Calculated properties

## amorphous InGaZnO4, In atom (bonded to 6 O; 3.62 Å from the defect) at interstitial H (charge -1; as a hydroxyl; nearest metals Ga at 2.3 Å, Ga at 2.4 Å, Ga at 2.7 Å, Zn at 2.7 Å and Zn at 2.7 Å)
r2SCAN meta-GGA results
remark: such values missed their lab check, which had only other elements; a learned potential made the glass; the structure isn't a minimum in HSE06; it may ionize in a larger cell; metals trap two of the electrons, and in HSE06 such forms are almost never as stable as charge +1; includes a lasting rearrangement of the glass
¹¹⁵In C_Q: -184 MHz
EFG tensor asymmetry: 0.86